First-principles data

At the PET-OMat-S (machine-learned potential) level, neptunium nitride (NpN) (P6$_{3}$mc, hexagonal) shows a ΔH$_{f}$ of -0.95 eV atom⁻¹. In the lab, NpN (Fm-3m) shows a formation enthalpy of -305 kJ/mol (298.15 K, assessed value, from vaporisation data near 2000 K, vapour pressure measurements). According to DFT-LDA, ordered Ba$_{1.5}$Sr$_{0.5}$ZnO$_{3}$ (C2, monoclinic) (remark: doubtful: it includes the strain energy of another functional's geometry) has a ΔH$_{f}$ of -2.58 eV atom⁻¹.